* YRhSe3 (space group C2/m), no spin: r2SCAN+rVV10 formation energy per atom -1.20 eV/atom
* Ho2CrO2S4 (space group P21/m, monoclinic): PET-OMat, harmonic, on a structure that the potential relaxed and DFT didn't lowest zone-center optical phonon frequency (MLIP, imaginary shown as negative) -1 cm⁻¹, ML-potential frequency of the top Gamma-point phonon excluding the LO shift 546 cm⁻¹, minimum phonon frequency over cell-doubling q-points with a machine-learned interatomic potential (negative values denote imaginary frequencies) -1 cm⁻¹, MLIP maximum phonon frequency 557 cm⁻¹
* ScPtSi (space group P-62m, hexagonal): DFT-r2SCAN average volume per atom 16.2 Å^3/atom
* SrCa3Cr4O8 (space group P4/mmm, tetragonal): the RPA on the spins' coupling (on r2SCAN+U's orbitals) E_AFM − EFM (RPA) -333 meV per magnetic atom
* Fe3Co2Ni (space group P4/mmm, tetragonal): DFT-r2SCAN net magnetization 2.24 μB per atom
* ScZrMn3Co (space group Cm, monoclinic): DFT-r2SCAN formation energy per atom -0.17 eV/atom
* TiW2O6 (space group P21/c, monoclinic): r2SCAN+U formation energy per atom -2.42 eV/atom
* RhHfO2(BO3) (space group P-1, triclinic): DFT-r2SCAN average volume per atom 10.1 Å^3/atom
* Mg6Pb2Si (space group Immm, orthorhombic): G0W0 from HSE06 with spin-orbit coupling signed inversion gap at the G0W0 level (negative when bands are inverted) 0.54 eV, energy margin of the topological classification (G0W0) 0.54 eV, lasting inversion energy E_inv at the G_0W_0 level 0.54 eV
* CrVF8 (space group P21): r2SCAN+U+rVV10 max. atomic moment 2.37 μ_B, spontaneous magnetization 0.00 T, E(lowest non-FM order) − E(FM) -5 meV per magnetic atom
* K2SnSi3O9 (space group R3, rhombohedral): an optimally tuned hybrid (PBE-based) tuned fraction of short-range exact exchange 33.3 %, WF spread Ω for the orbital used to tune the hybrid 0.88 Å²
* CrNb6O4 (space group P4/mmm, tetragonal): DFT-PBEsol density ρ 7.81 g cm⁻³, decomposition energy ΔEd (compound minus competing phases) 119 meV per atom, density of states at the Fermi level 0.71 per eV per atom
* RuPtP4 (space group P21): r2SCAN+rVV10 calculated band gap 0.63 eV
* Sr2Fe3PoO6 (space group P42/mmc, tetragonal): DFT-r2SCAN average volume per atom 19.8 Å^3/atom
* Fe15Ni17 (space group R-3m, rhombohedral): DFT-PBEsol bulk modulus K 209 GPa
* InMoO3 (space group R3c, rhombohedral), start: HSE06: G0W0 from HSE06 bandgap from single-shot GW on top of HSE06 1.88 eV, spin-conserving Eg^dir (G0W0/HSE06) 2.39 eV, spin splitting of the conduction band edge (HSE06+G0W0) 0.00 eV, splitting between majority- and minority-spin valence band edges in HSE06-based G0W0 0.00 eV
* NiTi2N3 (space group C2/m, monoclinic): DFT-r2SCAN formation energy per atom -1.22 eV/atom
* cubic BaCl2: the RPA on two polymorphs RPA correction to the energy relative to the starting structure 0.0 meV per atom, energy with respect to the starting phase in the random-phase approximation 0.0 meV per atom, RPA lowering of the energy relative to the starting structure 0.0 meV per atom
* CuMgMnPtSe4 (space group P-4m2, tetragonal): DFT-r2SCAN net magnetization 0.00 μB per atom
* Sc2CSe(10-14) slab (space group R-3m, rhombohedral): DFT-r2SCAN specific surface energy 0.81 J/m2
* MnPd4Ag (space group P4/mmm): DFT-PBEsol net magnetization 0.00 μB per atom
* Li3ScP2 (space group Ia-3, cubic), no spin: DFT-r2SCAN density ρ 1.95 g cm⁻³
* VBSeS3 (space group P-1): r2SCAN+rVV10 average volume per atom 18.4 Å^3/atom
* AgGa4P3Se2 (space group P2, monoclinic): r2SCAN+rVV10 average volume per atom 21.7 Å^3/atom
* MnO (space group P-6m2, hexagonal): r2SCAN+U net magnetization 0.00 μB per atom
* Hf2N2S (space group P-3m1, trigonal): DFT-HSE06 calculated band gap 1.76 eV
* Cu4Fe2O5 (space group C2, monoclinic): DFT-HSE06 formation energy per atom -0.99 eV/atom
* CaLa2IrO6 (space group Pc): DFT-r2SCAN average volume per atom 14.3 Å^3/atom
* K2GeSiB6 (space group R3m, rhombohedral): DFT-HSE06 calculated band gap 3.25 eV
* Mn5Pd2Au (space group P4/mmm, tetragonal): DFT-r2SCAN bulk modulus K 118 GPa
* SrAgBi(101) slab (space group Pnma, orthorhombic): r2SCAN+rVV10 specific surface energy 0.69 J/m2
* In2HfO5 (space group P21/c, monoclinic): PET-MAD, harmonic, on a structure that the potential relaxed and DFT didn't lowest zone-center optical phonon frequency (MLIP, imaginary shown as negative) 46 cm⁻¹, ML-potential frequency of the top Gamma-point phonon excluding the LO shift 751 cm⁻¹, minimum phonon frequency over cell-doubling q-points with a machine-learned interatomic potential (negative values denote imaginary frequencies) 23 cm⁻¹, MLIP minimum phonon frequency ω_min (negative if imaginary, otherwise 0) 0 cm⁻¹, MLIP maximum phonon frequency 751 cm⁻¹, average phonon frequency from a machine-learning interatomic potential 335 cm⁻¹